We ran r2SCAN+rVV10 on BiS (Cm, no. 8) and found that its density of states at the Fermi level is 0.050 per eV per atom.
We ran r2SCAN+rVV10 on C26H34Cl2N6O4 (P-1, no. 2) and found that its calculated smallest valence-to-conduction band separation at the same k-point is 3.33 eV.
We ran DFT-r2SCAN on Na3Sc3RhO8 (R-3m, no. 166) and found that its mean atomic volume is 12.2 Å³/atom.
When Rb2Na2HgAs2 (R-3m, no. 166) is calculated with r2SCAN+rVV10, the m* of holes parallel to the (001) plane is 2.6 m_e and the hole effective mass along the c axis is 1.6 m_e.
When Co5Pd (Cmmm, no. 65) is calculated with DFT-r2SCAN, the mean atomic volume is 11.6 Å³/atom.
We ran DFT-r2SCAN on RbK2PaF8 (I-4m2, no. 119) and found that its 5f orbital population per Pa atom (occupied states) is 1.3, its normalized first moment of the occupied Pa 5f projected density of states about the VBM is -1.39 eV, its 2p orbital population per F atom (occupied states) is 5.5 and its normalized first moment of the occupied F 2p projected density of states about the VBM is -1.18 eV.
We ran DFT-r2SCAN on Ba3Pd2 (R-3, no. 148) and found that its elastic modulus c15 is 0.6 GPa.
We ran DFT-r2SCAN on CoNi7Pt4 (P-1) and found that its zz component of the Co electric-field-gradient tensor in its principal axis system is -3.27 ×10²¹ V/m², its EFG asymmetry parameter η at the Co site is 0.50, its absolute value of eQV_zz/h at the cobalt nucleus is 33.2 MHz and its highest Co NQR frequency is 6.93 MHz.
We ran r2SCAN+U on CeAc2CoO6 (P21/c) and found that its electron effective mass for density of states calculations is 32 m_e, its effective density of states at the conduction band edge at 300 K is 4.6e+21 cm^-3, its CB1–CB2 separation within the CBM spin channel is 0.02 eV, its hole effective mass is 1.9 m_e, its valence-band density-of-states effective mass is 2.0 m_e and its hole effective density of states (Nv) at 300 K is 7e+19 cm^-3.
When NpSeI (Pmmn, no. 59) is calculated with r2SCAN+rVV10, the valence-band density-of-states effective mass is 3.8 m_e, the hole effective density of states (Nv) at 300 K is 1.8e+20 cm^-3 and the separation of the two highest valence bands in the VBM spin channel is 0.00 eV.
We ran r2SCAN shifted to the HSE06 gap on Mg3V2O8 (Cmce, no. 64) and found that its direct absorption onset at α = 1 μm⁻¹ is 5.05 eV, its calculated absorption onset relative to the band gap is 0.09 eV, its direct absorption onset at α = 10 μm⁻¹ is 5.21 eV, its direct-transition absorption coefficient α(589 nm) is 0.00 per μm and its ideal solar cell efficiency for a 0.5 μm thick absorber with direct absorption only is 0.0 %.
When YScTeSe (R3m, no. 160) is calculated with DFT-HSE06, the calculated bandgap energy is 0.00 eV.